When Mn3CoSi4 (2-1-13) (R3, no. 146) is calculated with r²SCAN, the specific surface energy is 1.94 J/m^2.
When the (210) surface of Ba2AgInO4 (P4/mmm) is calculated with r²SCAN, the specific surface energy is 0.83 J/m^2.
When Tl4SeI2 (001) (Pbam, no. 55) is calculated with r2SCAN+rVV10, the specific surface energy is 0.26 J/m^2.
When Na2CrF4 (10-1) (P21/c, no. 14) is calculated with r²SCAN, the specific surface energy is 0.31 J/m^2.